Simulation summary

Task: estimate the hybrid DFT (HSE06) result for the (Ti_Hf + F_O) complex in ordered Hf0.5Zr0.5O2 in Pc, No. 7 (polar orthorhombic phase, Hf and Zr in alternate (001) planes, charge -1, spin 1, on the O site with 2 Hf and 1 Zr at a mean 2.11 Å, about C1 symmetry, nucleus: F with 1 Ti at 2.19 Å, 1 Hf at 2.23 Å, 1 Zr at 2.24 Å and 1 O at 2.47 Å, part of the defect, 2.19 Å from the atom with the most spin) (remark: in a test radical the isotropic part was over 25% off the all-electron value).
Answer: principal fluorine-19 hyperfine coupling closest to zero 2.31 MHz, middle-magnitude ¹⁹F HFC tensor principal component -2.95 MHz, largest-magnitude principal value of the ¹⁹F hyperfine tensor -9.70 MHz and core-polarization contribution to the isotropic ¹⁹F hyperfine constant -2.31 MHz

Q: What does rev-vdW-DF2 give for HCO on O-precovered Ru(0001) (11.8 O/nm²) (1.02 nm² cell)?
A: The shortest interfacial C–Ru bond, adsorbate C to surface Ru is 2.16 Å, the shortest interfacial O–Ru bond, adsorbate O to surface Ru is 2.08 Å, the C-H bond length of the adsorbed species is 1.11 Å and the C-O bond length of the adsorbed species is 1.27 Å.

Task: estimate the RPBE on rescaled rev-vdW-DF2 geometries result for fluorine interstitial in the subsurface region of NiAl(100) (Al-terminated) (the most weakly bound atom of an adsorbed layer of 4.5 F atoms/nm² (3 per cell), with the others left on the surface, most stable site up to 2.15 Å deep) (remark: the same calculation in rev-vdW-DF2 missed its lab check on pure metals; metastable, as a structure with another adatom moved lies lower; reference state: metastable, as a structure with another adatom moved lies lower).
Answer: energy with respect to surface-adsorbed F 3.86 eV

Q: What does rev-vdW-DF2 give for the reaction Si2Cl6* → 2 SiCl3* on Si-terminated NbSi2(10-12) precovered with 6.5 CH3 per nm² (1.53 nm² cell) (remark: this method missed its lab check on clean surfaces' barriers; the surface itself rearranges; the layer rearranges into a higher form than its reference, and a lower one may exist; may include a further rebuilding of the surface; the clean surface's value is doubtful; further bonds break past the saddle; it binds differently on the clean surface)?
A: The transition-state destabilisation relative to the clean surface, both energies referenced to the gas (positive = less stable) is 1.49 eV.

Q: What does DFT (r2SCAN) give for antipolar orthorhombic ZrO2 (space group 61, Pbca) with Al occupying 12.5% of cation sites and compensating vacancies on 3.12% of O sites, dopant layers filling adjacent cation planes in turn along the polar phase's b axis (stress-free, Zr28Al4O62 cell) (remark: not checked against measurements)?
A: The shortest pseudocubic lattice parameter is 4.985 Å, the pseudocubic lattice parameter b_pc, with a_pc ≤ b_pc ≤ c_pc is 5.066 Å and the longest pseudocubic axis is 5.234 Å.

Task: estimate the rev-vdW-DF2 result for atomic O adsorbed on Mo(321) precovered with 2.4 (Cp) per nm² (1.67 nm² cell) (remark: this method missed its lab check on clean surfaces; the layer has a lower arrangement that the search missed; the clean surface's cell may differ in width).
Answer: E_ads − E_ads(clean surface), positive if weaker 0.08 eV

Q: What does DFT (r2SCAN) give for Cl_i in PtAl2 in Fm-3m, No. 225 (Cl takes a site of Pt and pushes that atom out, under 1 bar of Cl2, if no compound forms) (remark: not checked against measurements; the lowest interstitial has a host atom off its site, which may take a high barrier to reach; in the undisturbed crystal it would dissolve less, bind to vacancies much more strongly and perhaps move faster)?
A: The log₁₀ c_eq (dissolved Cl atoms per host atom, T = 100 °C) is -9.1, the log₁₀ c_eq (dissolved Cl atoms per host atom, T = 400 °C) is -6.6 and the log₁₀ c_eq (dissolved Cl atoms per host atom, T = 800 °C) is -5.3.

Task: estimate the hybrid DFT (HSE06) result for the (Ga_Si + Cl_C) complex in 4H-SiC in P6_3mc, No. 186 (4H polytype, charge -1, spin 1/2, on the hexagonal site of C and the hexagonal site of Si, about C1 symmetry, nucleus: Si with 4 C at 1.89 Å and 1 Si at 2.63 Å, 2.63 Å from the atom with the most spin).
Answer: Voronoi spin population of the atom 0.060 electrons, l = 0 projected spin population in the atom's PAW sphere 0.002 electrons, integrated p spin density inside the atomic PAW sphere 0.002 electrons and d-projected spin magnetization within the atom's PAW sphere 0.015 electrons

Task: estimate the DFT (r2SCAN) result for an O atom (bonded to 2 In and 2 Zn; 3.20 Å from the defect) at an O vacancy holding one H (charge -1; as H on metal; the missing O was bonded to 2 In and 2 Zn; nearest metals Zn at 1.7 Å, Zn at 2.0 Å, In at 2.1 Å, In at 2.1 Å and In at 3.1 Å) in amorphous oxide with a metal composition of In:Ga:Zn = 1:1:2 (remark: not checked against measurements; a learned potential made the glass; it may ionize in a larger cell; metals trap two of the electrons, and in HSE06 such forms are almost never as stable as charge +1; without the cell's charged background, about 0.2 eV higher per unit of positive charge; with the core hole its sign may differ).
Answer: O 1s binding energy shift in the initial-state approximation, relative to the O mean in the pristine film -0.42 eV and defect-induced initial-state shift in the O 1s binding energy of the same atom -0.24 eV

Task: estimate the DFT (r2SCAN) result for an In atom (bonded to 6 O; 3.85 Å from the defect) at interstitial H (charge +1; as a hydroxyl; nearest metals Ga at 2.4 Å, In at 2.6 Å, In at 2.7 Å, Zn at 2.8 Å and In at 3.0 Å) in amorphous In-Ga-Zn oxide (In:Ga:Zn = 3:1:1) (remark: such values missed their lab check, which had only other elements; a learned potential made the glass).
Answer: ¹¹⁵In quadrupolar coupling constant C_Q 267 MHz and electric-field-gradient (EFG) asymmetry η 0.79

Q: What does r2SCAN+rVV10 give for a ferroelectric o-phase (Pca21) HfO2 (001) layer between two grounded W (110) contacts (10 cation planes thick, bcc W strained to fit the film, abrupt single-domain model, polarization counted from cubic fluorite, planes counted from the interface that the polarization points away from) (remark: not checked against measurements)?
A: The N(E_F) in cation plane 1 is 0.11 per eV per cation, the N(E_F) in cation plane 2 is 0.0057 per eV per cation, the N(E_F) in cation plane 3 is 0.00027 per eV per cation, the N(E_F) in cation plane 4 is 1.7e-05 per eV per cation, the N(E_F) in cation plane 5 is 1.4e-06 per eV per cation and the N(E_F) in cation plane 6 is 3.8e-06 per eV per cation.

Task: estimate the TASK result for a Ga dangling bond (backed by two As and one O) with Si in place of the Ga near the interface of Al2O3 on Ga-terminated GaAs(001) (0.7 Å into the GaAs from interface 1, the upper cation-terminated (001) face of GaAs against Al2O3) (remark: one site in one model; one charge is only metastable; the same calculation in HSE06 missed its lab check).
Answer: thermodynamic charge-state transition energy (0/-1) from the valence band top of GaAs 2.44 eV